DFT results

Task: estimate the r²SCAN on HSE06 geometries result for the titanium–vacancy complex (Ti_Mg–V_Mg) in magnesium monoxide (charge +2, spin 1, about C2v symmetry, nucleus: Ti with 6 O at 1.88 to 2.10 Å, part of the defect, 4.58 Å from the atom with the most spin) (remark: not checked against measurements; HSE06, which gave the structure, may spread the hole too far).
Answer: quadrupole coupling constant eQV_zz/h for titanium-47 -14.1 MHz